DFT results

At the HSE level, a N<sub>i</sub> center in α-aluminum(III) oxide (net spin 1 μB at charge 0 and 0 μB at charge -1, in a metastable form at charge -1) (remark: such values missed their lab check) shows a photoluminescence linewidth at 0 K for recombination of a conduction-band electron with the defect in charge state 0 of 0.80 eV and an emission linewidth at 0 K for hole capture by the -1 charge state of 0.79 eV.
At the r²SCAN level, an O atom (bonded to 3 In and 1 Zn; 3.89 Å from the defect) at an O vacancy with one H 2.7 Å away (charge -1; as H on metal; the missing O was bonded to 1 In and 3 Zn; the metals nearest to the vacant site are Zn at 1.6 Å, Zn at 1.8 Å, In at 2.0 Å, Zn at 2.2 Å and Zn at 3.1 Å) in amorphous InGaZnO_x (In/Ga/Zn molar ratio 5/1/6) (remark: such values missed their lab check; a learned potential made the glass; it may ionize in a larger cell; metals trap two of the electrons, and in HSE06 such forms are almost never as stable as charge +1) shows a C_Q (e²qQ/h) of ¹⁷O of -1.71 MHz and a η<sub>Q</sub> of 0.35.
According to r²SCAN with half a core hole, an O atom (of a hydroxyl; neighbours Ga at 2.00 Å (which has 6 O), In at 2.14 Å (6 O); H at 0.979 Å; 0.98 Å from the defect) at interstitial H (charge +1; as a hydroxyl; nearest metals Ga at 2.5 Å, In at 2.5 Å, Ga at 2.7 Å, In at 2.7 Å and Ga at 3.0 Å) in amorphous oxide of In and Ga in the atomic ratio 3:1 (remark: such values missed their lab check; a learned potential made the glass; includes a lasting rearrangement of the glass) has an O K-edge XANES onset shift (same atom, with defect minus without) of 1.62 eV and an O K-edge XANES centroid shift (same atom, with defect minus without) of 1.02 eV.
According to DD-PBE0 on HSE06 geometries, Sc<sub>Mg</sub>–Al<sub>Mg</sub> in magnesium monoxide (charge +1, spin 1/2, about C2v symmetry, nucleus: O with 1 Al at 1.93 Å, 4 Mg at 2.05 to 2.35 Å and 1 Sc at 2.20 Å, 2.2 Å from the atom with the most spin, mean of 2 alike) has a Fermi contact hyperfine coupling a<sub>iso</sub> of ¹⁷O of -7.48 MHz, an anisotropic part b of the ¹⁷O hyperfine interaction (A∥ = a<sub>iso</sub> + 2b) of -3.20 MHz, an e²qQ/h for ¹⁷O of -1.36 MHz and a spin density integrated over the atom's Voronoi cell of 0.035 electrons.
At the GGA-PBEsol level, the band of the symmetric Mo-Cl stretch of Cl bonded to Mo (mixed with the Mo-S stretch of SH bonded to Mo; one mode per cell) at the reacting site after the step O-MoCl4* + H2S → O-MoCl3(SH)* + HCl (earlier: MoCl5 binds at O-H and loses Cl as HCl) on SiO<sub>2</sub>(101) (α-cristobalite, 4.9 single silanols/nm²) (1.6 nm² cell) (remark: such values missed their lab check in r2SCAN+rVV10; the product may have lower forms) shows a band position (harmonic approximation) of 397 cm-1.
According to rev-vdW-DF2, the band of the twist of CH2 bonded to C and N (mixed with the rock of CH3 bonded to C; one mode per cell) at the reacting site after the step N-Hf(NH2)(NEtMe)2* + NH3 → N-Hf(NH2)2(NEtMe)* + HNEtMe (earlier: Hf(NEtMe)4 binds at N-H and loses NEtMe as HNEtMe, then NH3 replaces the grafted group's NEtMe with NH2, releasing HNEtMe) on β-phase Si<sub>3</sub>N<sub>4</sub> (0001) surface with areal densities of 6.0 NH<sub>2</sub>/nm² and 6.0 NH/nm² (1.5 nm² cell) (remark: such values missed their lab check in r2SCAN+rVV10; the product may have lower forms) has a band position (harmonic approximation) of 1251 cm-1.
According to LAK on r²SCAN geometries, an H atom (of a hydroxyl; nearest O at 1.003 and 1.64 Å; its O has Ga at 1.89 Å (which has 4 O), In at 2.33 Å (6 O), In at 2.35 Å (6 O)) at interstitial H (charge +1; as a hydroxyl; nearest metals Ga at 2.3 Å, In at 2.4 Å, Ga at 2.6 Å, In at 3.0 Å and In at 3.4 Å) in amorphous In-Ga oxide (In:Ga = 2:1) (remark: such values missed their lab check, which had only other elements; a learned potential made the glass) has a C_Q (e²qQ/h) of ²H of 0.187 MHz and a η<sub>Q</sub> of 0.16.
According to r²SCAN-D4/SMD//B3LYP-D4, the aqueous cleavage of the Ge-Si bond of GeH2(SiH3)-SiH3 (a cluster model of SiGe) by water (1 further explicit water, in pure water, direct path with no adduct) (remark: this method missed its lab check) has a ΔG of the reactant complex vs. separated reactants (25 °C) of 17.6 kJ mol⁻¹, a ΔG(separated reactants → TS, 25 °C) for concerted Ge–O formation, Ge–Si cleavage and H transfer of 201.2 kJ mol⁻¹ and a ΔG of the product complex vs. separated reactants (25 °C) of 33.2 kJ mol⁻¹.